{"compound": "NiPuCl6", "space_group": "C2/m", "method": "DFT-HSE06", "sizes of the largest moments within atomic spheres (Pu) [μB]": 3.92, "sizes of the largest moments within atomic spheres (Ni) [μB]": 1.69}
{"compound": "Ti2InSb3", "space_group": "P-4m2", "method": "DFT-HSE06", "sizes of the largest moments within atomic spheres (Ti) [μB]": 0.55}
{"compound": "RbSrTiCl6", "space_group": "Cc", "method": "DFT-HSE06", "sizes of the largest moments within atomic spheres (Ti) [μB]": 0.82}
{"compound": "MgCo4O8", "space_group": "R3m", "method": "DFT-HSE06", "sizes of the largest moments within atomic spheres (Co) [μB]": 2.48, "sizes of the largest moments within atomic spheres (O) [μB]": 0.19}
{"compound": "Tl2HgMnCl6", "space_group": "C2/m", "method": "DFT-HSE06", "sizes of the largest moments within atomic spheres (Mn) [μB]": 4.45}
{"compound": "Sn2VF6", "space_group": "C2/m", "method": "DFT-HSE06", "sizes of the largest moments within atomic spheres (V) [μB]": 2.24}
{"compound": "Pb2Mn3(HPO4)2(PO4)2", "space_group": "P2_1/c", "method": "DFT-HSE06", "sizes of the largest moments within atomic spheres (Mn) [μB]": 4.29}
{"compound": "PbUCl6", "space_group": "P-31c", "method": "DFT-HSE06", "sizes of the largest moments within atomic spheres (U) [μB]": 1.88}